DFT results

Compound	System	Method	Remark	Base-10 logarithm of the forward reaction rate constant (s⁻¹) from the adsorbed complex at 300 °C	Base-10 logarithm of the forward reaction rate constant (s⁻¹) from the adsorbed complex at 400 °C
α-cristobalite SiO₂(101) at a hydroxyl coverage of 4.9 nm⁻² (one OH per silanol Si)	reaction O-H* + ZrBr4 → O-ZrBr3* + HBr (first ligand exchange), periodic cell with a 1.63 nm² cross section	transition-state theory on rev-vdW-DF2//r2SCAN+rVV10	r2SCAN+rVV10 missed its lab check on barriers	7.7	8.4